Computed values

At the r2SCAN meta-GGA level, zircon-type YAsO4 [I41/amd] shows a crystallographic density Dx of 4.81 g/cc, a signed distance to the hull of all other phases (positive above) of -191 meV atom⁻¹ and a crystal binding energy relative to isolated atoms of 5.68 eV/atom. Experimentally, it has a density of 4.866 g/cm³ (chernovite, single crystal, calculated from X-ray cell).

According to r²SCAN+rVV10, Tl2ZnF4 [I4/mmm] has a crystallographic density Dx of 7.99 g/cc, a signed distance to the hull of all other phases (positive above) of 0 meV atom⁻¹ and a crystal binding energy relative to isolated atoms of 3.66 eV/atom.

According to DFT (PBEsol), Ni5Si2 [Cccm] has a crystallographic density Dx of 7.69 g/cc, a signed distance to the hull of all other phases (positive above) of 54 meV atom⁻¹ and a density of states at the Fermi level of 0.52 per eV per atom. In the lab, Ni5Si2 (hexagonal, P321) shows a density of 7.58 g/cm³.

At the r2SCAN meta-GGA level, SnGeS2 [Pmc21] shows a crystallographic density Dx of 4.49 g/cc, a signed distance to the hull of all other phases (positive above) of 35 meV atom⁻¹ and a crystal binding energy relative to isolated atoms of 3.61 eV/atom.

At the r2SCAN meta-GGA level, Ti2MoC3 [Pnma] shows a crystallographic density Dx of 6.21 g/cc, a signed distance to the hull of all other phases (positive above) of 78 meV atom⁻¹, a crystal binding energy relative to isolated atoms of 6.99 eV/atom and a density of states at the Fermi level of 0.28 per eV per atom.

According to r2SCAN meta-GGA, Cu5Au4Al [P4/m] has a crystallographic density Dx of 13.24 g/cc, a signed distance to the hull of all other phases (positive above) of 8 meV atom⁻¹, a crystal binding energy relative to isolated atoms of 3.79 eV/atom and a density of states at the Fermi level of 0.26 per eV per atom.

At the HSE06 hybrid DFT level, Mg8Al8PO8N7 [P1] shows a crystallographic density Dx of 2.99 g/cc and a signed distance to the hull of all other phases (positive above) of 130 meV atom⁻¹.

According to r²SCAN+rVV10, BiOSe [I4/mmm] has a crystallographic density Dx of 8.26 g/cc, a signed distance to the hull of all other phases (positive above) of 46 meV atom⁻¹ and a crystal binding energy relative to isolated atoms of 3.58 eV/atom.

At the r²SCAN+rVV10 level, CoAl31Bi16P16 [C2] shows a crystallographic density Dx of 4.86 g/cc, a signed distance to the hull of all other phases (positive above) of 119 meV atom⁻¹ and a crystal binding energy relative to isolated atoms of 3.68 eV/atom.

According to r2SCAN meta-GGA, Gd2Ru2In [Immm] has a crystallographic density Dx of 9.64 g/cc, a signed distance to the hull of all other phases (positive above) of 31 meV atom⁻¹, a crystal binding energy relative to isolated atoms of 4.98 eV/atom and a density of states at the Fermi level of 0.68 per eV per atom.

According to r2SCAN meta-GGA, palladium has a crystallographic density Dx of 11.80 g/cc, a signed distance to the hull of all other phases (positive above) of 0 meV atom⁻¹, a crystal binding energy relative to isolated atoms of 4.10 eV/atom and a density of states at the Fermi level of 1.38 per eV per atom. Experiment gives Pd (Fm-3m) a density of 12.02 g/cm³ (at STP) and a cohesive energy of 3.89 eV per atom (fcc).

According to r2SCAN meta-GGA, Ba8Ta7ReO16N8 [P4mm] has a crystallographic density Dx of 8.59 g/cc, a signed distance to the hull of all other phases (positive above) of 79 meV atom⁻¹ and a crystal binding energy relative to isolated atoms of 6.58 eV/atom.

According to B3LYP, Ba7NiTa16O48 [Cm] (spin-unpolarized) has a crystallographic density Dx of 6.79 g/cc.

At the r2SCAN meta-GGA level, YZr3N4 [Pm-3m] shows a crystallographic density Dx of 6.90 g/cc, a signed distance to the hull of all other phases (positive above) of 51 meV atom⁻¹, a crystal binding energy relative to isolated atoms of 6.96 eV/atom and a density of states at the Fermi level of 0.28 per eV per atom.

At the r2SCAN meta-GGA level, MnCo2Ga3 [P-3m1] shows a crystallographic density Dx of 8.47 g/cc, a signed distance to the hull of all other phases (positive above) of 92 meV atom⁻¹, a crystal binding energy relative to isolated atoms of 3.67 eV/atom and a density of states at the Fermi level of 0.39 per eV per atom.

According to r2SCAN meta-GGA, Zr4Co2In5 [P2/m] has a crystallographic density Dx of 7.86 g/cc, a signed distance to the hull of all other phases (positive above) of -8 meV atom⁻¹, a crystal binding energy relative to isolated atoms of 4.42 eV/atom and a density of states at the Fermi level of 0.34 per eV per atom.